Calculated properties

## the gas-phase ligand exchange RhCl(CO)2 + Zn(C2H5)2 → Rh(C2H5)(CO)2 + Zn(C2H5)Cl
PBE0-D3(BJ)//ωB97X-D3(BJ) results
remark: not checked against measurements
enthalpy of reaction at 298 K: -90.2 kJ/mol

## gas-phase reaction WO2Br2 → WOBr2 + O
RPBE//PBE0-D3(BJ) results
remark: not checked against measurements; a ground state's spin is unsure
reaction enthalpy at 298 K: 689.8 kJ/mol